Simulation summary

Q: What does HSE06+D3 give for a freestanding sheet of Hf$_2$S$_3$Te in Pm, monoclinic (2 layers thick) (remark: doubtful)?
A: The conduction band minimum below the vacuum level is 4.85 eV.

Q: What does HSE12s give for $\mathrm{V_{O}}^{0}$ in LaO$_3$Ti in R-3c, rhombohedral (supercell size: 30 atoms)?
A: The N(E) within ~0.4 eV of E$_F$ is 0.345 states/eV per atom.

Q: What does r2SCAN give for AgInSn$_2$ in P4/mmm, tetragonal (remark: doubtful: the k-mesh, or the interpolation on it, may be too coarse)?
A: The lattice constant a is 3.308 angstrom and the lattice constant c is 8.960 angstrom.

Q: What does RS-DDH give for FrO$_3$Sb in R-3, rhombohedral?
A: The calculated maximum bandgap in the neighbourhood of the Fermi energy is 5.496 eV and the calculated HOMO-LUMO energy gap ΔE$_{HL}$ is 5.496 eV.

Task: estimate the PBEsol result for $\mathrm{Au_{Ag}}^{0}$ (site 2 of 2) in Ag$_3$Au$_{12}$Pd in P4/mmm, tetragonal (vs. pure elements, 32 atoms/cell).
Answer: formation energy 0.17 eV

Task: estimate the LDA result for Yb2Pd5Pt in I4/mmm.
Answer: atomic volume 15.4 Å^3/atom

Q: What does rVV10+SOC give for the (110) surface of FePt2Zn in P4/mmm (5.9 Å film)?
A: The N(E) within ~0.2 eV of E$_F$ is 0.761 states/eV per atom, the maximum local spin moment is 3.076 Bohr magnetons and the largest single-atom μ$_{orb}$ (magnitude) is 0.072 Bohr magnetons.

Q: What does PET-OMat-S (machine-learned potential) give for As$_2$Cs$_4$Zn in R-3m, rhombohedral (remark: without LO-TO splitting)?
A: The highest Γ-point phonon frequency is 297 1/cm.

Q: What does HISS give for $\mathrm{V_{Zn}}^{0}$ in Ga$_5$Zn$_3$ in R-3m, rhombohedral (supercell size: 32 atoms) (remark: doubtful)?
A: The N(E) within ~0.4 eV of E$_F$ is 0.316 states/eV per atom.

Q: What does HSE06+D3(BJ) give for a freestanding sheet of PSb in R3m, rhombohedral (layer count 1)?
A: The calculated electronic band gap is 2.44 eV.

Task: estimate the r2SCAN+SOC result for the (11-20) surface of Sc2In2S in R-3m (7.0 Å film).
Answer: work function 3.34 eV

Q: What does HSE06 give for $\mathrm{Te_{Sn}}$ in antiperovskite OSnSr$_3$ (site fraction 1/8)?
A: The calculated HOMO-LUMO energy gap ΔE$_{HL}$ is 0.000 eV.

Q: What does vdW-DF-cx give for $\mathrm{P_{N}}$ in InNNi$_3$ in Pm-3m, cubic (doped with 25% phosphorus)?
A: The N(E) within ~0.4 eV of E$_F$ is 0.469 states/eV per atom.

Q: What does HSE06 give for $\mathrm{Cu_{Al}}^{0}$ (8-fold site) in Al$_2$Cu$_4$ScTi in P4/mmm, tetragonal (supercell size: 32 atoms)?
A: The N(E) within ~0.4 eV of E$_F$ is 0.268 states/eV per atom.

Q: What does HISS+SOC give for a (11-20)-oriented slab of CMgN$_2$ (~8 Å thick, outermost Mg replaced by Cd)?
A: The calculated electronic band gap is 4.18 eV.

Q: What does LDA give for the (1 0 0) facet of Nb$_2$Rh in I4/mcm, tetragonal (film 12.4 angstroms in thickness)?
A: The N(E) within ~0.2 eV of E$_F$ is 1.106 states/eV per atom.